Task: estimate the DFT (r2SCAN) result for tetragonal NbTiZr<sub>2</sub>N<sub>4</sub> in P4mm, No. 99.
Answer: density of states within about 0.4 eV of the Fermi energy 0.369 states/eV per atom

Q: What does DFT (r2SCAN) give for cubic Ga<sub>4</sub>CaSr in F-43m, No. 216?
A: The density of states within about 0.4 eV of the Fermi energy is 0.426 states/eV per atom.

Task: estimate the DFT (PBEsol) result for Ca4Cd3HgGe4 in I-42m.
Answer: density of states within about 0.4 eV of the Fermi energy 0.281 states/eV per atom and formation energy referenced to the P4/nmm phases of CaHgGe and CaCdGe -2.529 meV per atom

Q: What does DFT (PBEsol) give for monoclinic Mo<sub>3</sub>W<sub>4</sub> in C2/m, No. 12?
A: The density of states within about 0.4 eV of the Fermi energy is 0.547 states/eV per atom.

Q: What does DFT (r2SCAN) give for B substituting for C (next to 3 Hf and 3 Zr) in Hf2Zr2C3 in P-1 (1 in 12)?
A: The density of states within about 0.4 eV of the Fermi energy is 0.312 states/eV per atom.

Q: What does optPBE-vdW give for a neutral Sb-on-In antisite (site 1 of 2) in tetragonal In<sub>3</sub>Pd<sub>12</sub>Sb in P4/mmm, No. 123 (periodic cell with 32 atoms)?
A: The density of states within about 0.4 eV of the Fermi energy is 0.558 states/eV per atom.

Q: What does rVV10 give for TaW3Se8 in Imm2?
A: The density of states within about 0.4 eV of the Fermi energy is 0.322 states/eV per atom.

Task: estimate the optPBE-vdW result for a neutral Cu vacancy (site 4 of 5) in orthorhombic InCu<sub>10</sub>La in Pmmm, No. 47 (periodic cell with 24 atoms).
Answer: density of states within about 0.4 eV of the Fermi energy 0.418 states/eV per atom

Q: What does vdW-DF-cx give for tetragonal NiNa<sub>2</sub>H<sub>4</sub> in I4/mmm, No. 139?
A: The density of states within about 0.4 eV of the Fermi energy is 0.154 states/eV per atom.

Q: What does DFT (r2SCAN) give for cubic Fe<sub>11</sub>Si<sub>5</sub> in Pm-3m, No. 221?
A: The density of states within about 0.4 eV of the Fermi energy is 0.721 states/eV per atom, the spin polarization ratio near the Fermi energy is -11.96 % and the highest spin magnetic moment among all atomic sites is 2.788 μB.

Q: What does hybrid DFT (HSE06) give for rhombohedral Sn<sub>4</sub>Ni<sub>2</sub>Pt in R-3m, No. 166?
A: The density of states within about 0.4 eV of the Fermi energy is 0.278 states/eV per atom.

Task: estimate the hybrid DFT (HSE06) result for hexagonal Au<sub>3</sub>Ag<sub>3</sub>La<sub>2</sub>Ca in P-62m, No. 189.
Answer: density of states within about 0.4 eV of the Fermi energy 0.540 states/eV per atom and formation energy referenced to the P6/mmm phases of CaLa<sub>2</sub>Ag<sub>6</sub> and CaLa<sub>2</sub>Au<sub>6</sub> -22.35 meV per atom

Task: estimate the DFT (r2SCAN) result for a neutral Sn interstitial in AgSnBi in F-43m (24-atom cell).
Answer: density of states within about 0.4 eV of the Fermi energy 0.359 states/eV per atom

Q: What does hybrid DFT (HSE06) give for Zn substituting for Hg (9-fold site) in CsHg in P-1 (1 in 16)?
A: The density of states within about 0.4 eV of the Fermi energy is 0.609 states/eV per atom.

Task: estimate the hybrid DFT (HSE06) result for a substitutional Ag impurity at the Au site in tetragonal AuRhFe<sub>2</sub> in P4/mmm, No. 123 (1/8 substitution) (remark: doubtful: the cells may be in different spin or electronic states, so their differences needn't come from the stated change).
Answer: density of states within about 0.4 eV of the Fermi energy 0.338 states/eV per atom, spin polarization ratio near the Fermi energy -52.58 %, total spin magnetic moment of the cell 60.99 μB and highest spin magnetic moment among all atomic sites 3.575 μB

Task: estimate the DFT (LDA) result for a substitutional Cd impurity at the Mg site in hexagonal PdYMg in P-62m, No. 189 (1/9 substitution).
Answer: density of states within about 0.4 eV of the Fermi energy 0.745 states/eV per atom

Q: What does hybrid DFT (HSE06) give for hexagonal Rh<sub>3</sub>Ru<sub>4</sub> in P6<sub>3</sub>/m, No. 176?
A: The density of states within about 0.4 eV of the Fermi energy is 0.770 states/eV per atom.

Q: What does HISS give for orthorhombic Mo<sub>2</sub>Nb<sub>2</sub>TaSi<sub>10</sub> in Fmmm, No. 69?
A: The density of states within about 0.4 eV of the Fermi energy is 0.213 states/eV per atom.

Task: estimate the DFT (PBEsol) result for a substitutional C impurity at the N site in tetragonal LaN<sub>2</sub> in I4/mmm, No. 139 (6.25% C-doped).
Answer: density of states within about 0.4 eV of the Fermi energy 0.553 states/eV per atom

Task: estimate the mBEEF result for a substitutional Sb impurity at the Te site (10-fold site) in tetragonal Tl<sub>9</sub>SmTe<sub>6</sub> in I4/m, No. 87 (16.7% Sb-doped).
Answer: density of states within about 0.4 eV of the Fermi energy 0.574 states/eV per atom, spin polarization ratio near the Fermi energy 36.48 %, total spin magnetic moment of the cell 5.415 μB and highest spin magnetic moment among all atomic sites 5.487 μB

Task: estimate the DFT (PBEsol) result for a substitutional Sn impurity at the Ga site in cubic GaCoRuGe in F-43m, No. 216 (1/8 substitution).
Answer: density of states within about 0.4 eV of the Fermi energy 0.535 states/eV per atom

Task: estimate the MN12-SX result for a substitutional Ge impurity at the Si site in hexagonal Al<sub>6</sub>CoSi<sub>2</sub> in P-62m, No. 189 (25% Ge-doped).
Answer: density of states within about 0.4 eV of the Fermi energy 0.181 states/eV per atom

Task: estimate the DFT (r2SCAN) result for Cd substituting for Sc (site 2 of 2) in Sc3ZrGa12 in P4/mmm (1 in 6) (remark: doubtful).
Answer: density of states within about 0.4 eV of the Fermi energy 0.344 states/eV per atom

Task: estimate the DFT (r2SCAN) result for a substitutional S impurity at the O site (2-fold site) in orthorhombic Rh<sub>2</sub>PtCdO<sub>6</sub> in Cmmm, No. 65 (1/24 substitution).
Answer: density of states within about 0.4 eV of the Fermi energy 0.584 states/eV per atom